Simulation summary

Compound  Symmetry  Method  Average volume per atom [Å3/atom]
ScTiGa4  I-4m2  DFT-r2SCAN  16.5
Cs2SiSb2  C2/c  r2SCAN+rVV10  41.1
CsHf8Ta8C8P4Se8  P-6m2  DFT-r2SCAN  19.0
TaGe  P4/nmm  DFT-r2SCAN  16.7
Be3SeS2  Cc  DFT-HSE06  15.2
CsCuTe  P213  r2SCAN+rVV10  32.0
Sc3AgSb2Te2  R3m  DFT-r2SCAN  27.3
SrCoGe2  Cmcm  DFT-r2SCAN  19.7